DFT results

Crystal; Case; Method; Remark; ⟨ECoN⟩ of Gd; ⟨d_bond⟩ of Gd [Å]; Average net Bader charge per Gd atom [e]; Closest Gd···Gd contact distance [Å]; min. V_O–Gd spacing [Å]; Mean change in the vectors of bonds distant from the dopant sites [Å]
vacuum-separated ZrO2 (101) slab containing 6 cation planes and constructed from the tetragonal structure (space group P42/nmc); both faces clean, 1 O vacancy and 2 substitutional Gd (Zr site, mid-film) per 45 Å² cell, (hkl) in the 3.6 × 3.6 × 5.2 Å setting; r2SCAN+rVV10; "not checked against measurements; the doped film is only metastable"; 7.7; 2.345; 2.13; 3.61; 4.04; 0.12